| Compound | Symmetry | System | Functional | Remark | Result |
|---|---|---|---|---|---|
| (001)-oriented polar orthorhombic HfO2 (space group Pca2_1) between short-circuited (110)-oriented tungsten electrodes | - | 8 cation planes thick, bcc W strained to fit the film, abrupt single-domain model, polarization counted from cubic fluorite, with 1/2 O removed and 1/2 N added for each outermost cation at its top interface, at the top electrode | PBEsol on r2SCAN+rVV10 geometries | the same calculation in r2SCAN+rVV10 missed its lab check; includes any change in the interface's bonding | change in electron Schottky barrier height on polarization reversal (P away from minus toward the electrode) 0.35 eV |
| bare (1-102)-oriented α-Al2O3 surface | - | etch step *OH + *OH → *O + H2O(g) (H2O forming from OH and a neighbouring OH; once the site has reacted with 2 HF), lateral cell size: 1.22 nm² | rev-vdW-DF2//r2SCAN+rVV10 | not checked against measurements; the initial surface may have a lower form; the product is barely a minimum | activation energy of the reverse reaction starting from the adsorbed products 0.01 eV |
| Mo | Im-3m | ordered alloy with Zr on 1 of 16 Mo sites, neutral Mo15Zr cell of symmetry Pm-3m | DFT-r2SCAN | good to about 1 Å³ | misfit volume per Zr solute atom with respect to the pure host 4.8 Å^3 |
| silicon (100) surface in the 2×1 reconstruction with one fluorine atom at each end of every dimer | - | etch step (*Si)2(*SiF)SiF + Cl2(g) → (*Si)2SiClF + *SiClF (Cl2 breaking the Si-Si dimer bond), lateral cell size: 1.18 nm² | r2SCAN+rVV10 | the molecule's second half may instead land elsewhere or escape | zero-point energy correction to the reaction energy relative to the separated reactants 0.05 eV |
| GeH2(OH)-GeH3/H2O etch reaction (germanium cluster model, Ge-Ge bond breaking, NH3-assisted, aqueous) | - | with 3 extra explicit water molecules and 1 M etchant, via a direct route with no adduct, other than the lowest route identified | PBE0-D3(BJ)/SMD//B3LYP-D4 | this method missed its lab check; ωB97M-V's barriers for Ge and SiGe are far above those from measured etch rates | Gibbs free energy of activation ΔG‡ at 25 °C for the greatest climb from the reactants or any previously reached minimum 107.3 kJ/mol |
| reaction MoO2Br2* → MoOBr2* + O* on Si-terminated Mo3Si(110) precovered with 3.7 N(CH3)2 per nm² | - | periodic surface cell of 1.35 square nanometres | r2SCAN+rVV10//rev-vdW-DF2 | the same calculation in rev-vdW-DF2 missed its lab check on clean surfaces' barriers; the layer rearranges into a higher form than its reference, and a lower one may exist; the search may have missed a lower arrangement of the layer | forward barrier Ea,fwd, referenced to the adsorbed reactant 0.65 eV; Ea,app (from the gas-phase reactant) -2.54 eV; change in apparent activation energy relative to the clean surface, both measured from the gas phase 0.26 eV |
| the gas-phase ligand exchange HfI4 + Al(C2H5)3 → Hf(C2H5)I3 + Al(C2H5)2I | - | - | PBE0-D3(BJ)//ωB97X-D3(BJ) | not checked against measurements | enthalpy of reaction at 298 K 4.9 kJ/mol |
| rutile TiO2 | P42/mnm | Ru on Ti's site, charge +2, spin 1, about C2 symmetry, nucleus: O with 1 Ru at 1.93 Å and 2 Ti at 1.98 to 2.03 Å, 1.93 Å from the atom with the most spin, mean of 2 alike | r2SCAN on HSE06 geometries | in a test radical the isotropic part was over 25% off the all-electron value | ¹⁷O A_iso -9.40 MHz; electron–nuclear dipolar coupling constant T for ¹⁷O (A∥ = A_iso + 2T) -6.68 MHz |
| a-InGaO (In:Ga = 1:5) | - | O atom (bonded to 3 Ga; 2.45 Å from the defect) at an O vacancy holding one H (charge -1; as H on metal; the missing O was bonded to 4 Ga; nearest metals Ga at 1.4 Å, Ga at 1.8 Å, Ga at 2.3 Å, Ga at 2.5 Å and Ga at 3.3 Å) | HSE06 on r2SCAN geometries | such values missed their lab check; a learned potential made the glass; it may ionize in a larger cell; metals trap two of the electrons, and in HSE06 such forms are almost never as stable as charge +1 | ¹⁷O C_Q 5.47 MHz |
| hexafluorobutadiene adsorbed on bare TiN(111), ending in Ti | - | not dissociated, surface concentration 1.08E14 cm-2 | vdW-DF2 | the same calculation in r2SCAN+rVV10 missed its lab check; at best metastable, as a reacted form is lower in r2SCAN+rVV10 | adsorption energy (negative if bound) -0.43 eV |
| wurtzite gallium nitride | - | vacancy–P defect pair (V_{N}–P_{N}), charge 0, Cs symmetry, local vibrational mode: the 2nd highest of 3, mainly a stretch of Ga-P, in a phonon gap | DFT-r2SCAN | - | mode kinetic energy fraction on the defect P 0.74; squared amplitude of the normalized mass-weighted eigenvector on a Ga atom 2.23 Å from the defect P 0.17; squared amplitude of the normalized mass-weighted eigenvector on a Ga atom 2.26 Å from the defect P 0.03; angle between the c axis and the displacement of the defect P atom 63 degrees |
| O-substituted SiGe (F-43m, 3.12% O occupancy on the Ge site, 7.3×10²⁰ cm⁻³) | - | ordered alloy, periodic array of neutral dopants, at the undoped r2SCAN lattice, site symmetry mm2, no spin-orbit coupling | DFT-r2SCAN | not checked against measurements; one dopant per cell can't show mixed charge states | number of free charge carriers in the host bands per impurity atom 0.00 |
| amorphous Ga-Zn oxide (Ga:Zn = 1:1) | - | Zn atom (bonded to 4 O; 3.71 Å from the defect) at an O vacancy (charge +2; the missing O was bonded to 2 Ga and 1 Zn; nearest metals Ga at 3.0 Å, Zn at 3.0 Å, Ga at 3.0 Å, Ga at 3.0 Å and Ga at 3.7 Å) | DFT-r2SCAN | not checked against measurements; a learned potential made the glass; includes a lasting rearrangement of the glass; without the cell's charged background, about 0.2 eV higher per unit of positive charge; with the core hole its sign may differ | initial-state ΔBE(Zn 1s) vs. the Zn mean in the defect-free film 0.02 eV; initial-state Zn 1s core-level binding energy shift relative to the same atom in the defect-free structure 0.28 eV |
| surface step CH3CNC(CH)CH2* → CH2C(CH)N* + CH3C* on aluminum/copper-terminated θ-CuAl2(101) | - | - | optB88-vdW//rev-vdW-DF2 | not checked against measurements | ΔE_rxn (species adsorbed separately) -0.60 eV |
| amorphous In-Zn oxide (In:Zn = 5:1) | - | In atom (with a share of the trapped electrons; neighbours O at 2.11, 2.11, 2.14 and 2.18 Å; nearest metal Zn at 2.91 Å; 4.38 Å from the defect) at interstitial H (charge -1; as a hydroxyl; nearest metals Zn at 2.5 Å, Zn at 2.7 Å, In at 2.8 Å, In at 2.8 Å and In at 2.9 Å) | LAK ΔSCF on r2SCAN geometries | not checked against measurements; a learned potential made the glass; it may ionize in a larger cell; metals trap two of the electrons, and in HSE06 such forms are almost never as stable as charge +1; without the cell's charged background, about 0.2 eV higher per unit of positive charge | In 3d core-level binding energy shift relative to the In average in the defect-free film -0.87 eV |
| zinc-blende GaAs | F-43m | Be on Ga's site next to Te on As's site, charge 0, atom: Ga with 3 As at 2.43 Å and 1 Te at 2.67 Å, 2.7 Å from the defect | HSE06 ΔSCF on r2SCAN geometries | such values missed their lab check, which had only other elements; one k-point can split like atoms by about 0.3 eV | Ga 2p XPS chemical shift relative to the defect-free host 0.23 eV |